Q: What does PET-OMat-S+D3(BJ) (machine-learned potential) give for CaMgO10Ti4 (Amm2, #38) (-1% uniaxial strain along [001])?
A: The volume per atom is 13.9 Å^3/atom.

Task: estimate the r2SCAN meta-GGA result for PbS2Se2Zn3 (Cmm2, #35).
Answer: volume per atom 23.7 Å^3/atom